| Crystal | Space group | System | Functional | Result |
|---|---|---|---|---|
| LaIrSi3 | I4mm | neutral Si vacancy (5-fold site), 45-atom cell | r2SCAN | DOS near EF (about ±0.4 eV) 0.306 states/eV per atom |
| Ta5Si3 | Fmmm | Ga substituting for Si (10-fold site), 1 in 12 | PBEsol | DOS near EF (about ±0.4 eV) 0.320 states/eV per atom |
| ordered Hf0.5Ti0.5Si | P21/m | - | revTPSS | DOS near EF (about ±0.4 eV) 0.360 states/eV per atom |
| beta-As2Ni | - | - | LDA | DOS near EF (about ±0.4 eV) 0.343 states/eV per atom |
| AsCaFe2P | I4mm | - | LDA | DOS near EF (about ±0.4 eV) 0.594 states/eV per atom |
| Al2AsGa2N3 | Pm | neutral vacancy on the Al sublattice (3-fold site), supercell of 32 atoms | PBEsol | DOS near EF (about ±0.4 eV) 0.155 states/eV per atom |
| Sn2Si5 | R3m | neutral Si-on-Sn antisite (site 1 of 4), 42-atom cell | PBEsol | DOS near EF (about ±0.4 eV) 0.077 states/eV per atom |
| Nb2W2S3Se4Te | Cm | - | r2SCAN+D3(BJ) | DOS near EF (about ±0.4 eV) 0.426 states/eV per atom; mixing energy relative to W4S3Se4Te and Nb4S3Se4Te in the Cm structure 0.940 meV/atom |
| MoW2 | P-3m1 | neutral W-on-Mo antisite defect, supercell of 27 atoms | PBEsol | DOS near EF (about ±0.4 eV) 0.516 states/eV per atom |
| RuCoIrNiSi8 | Pmm2 | - | PBEsol | DOS near EF (about ±0.4 eV) 0.357 states/eV per atom; highest Γ-point phonon frequency of the simulation cell 391.9 1/cm |
| Ti3Co4Al5 | Pm | - | PBEsol | DOS near EF (about ±0.4 eV) 0.745 states/eV per atom |
| β-Ti3Au | Pm-3n | neutral Au vacancy, 32-atom cell | r2SCAN | DOS near EF (about ±0.4 eV) 1.080 states/eV per atom |